- nickel monoaluminide (310) (space group Pm-3m, No. 221), Ni atom 1.64 Å beneath the outermost atom of a relaxed 1×1 slab, Ni–Al-terminated on both sides, thickness 15.4 Å, interlayer spacing 0.90 Å at the cleavage plane: r2SCAN meta-GGA (remark: r2SCAN probably overstates the clean faces' magnetism) outward relaxation relative to the bulk-terminated position 0.10 Å, lateral displacement relative to the bulk-terminated position 0.07 Å, Bader effective charge Q -1.91 e, d$_{min}$(Ni-Al) 2.434 Å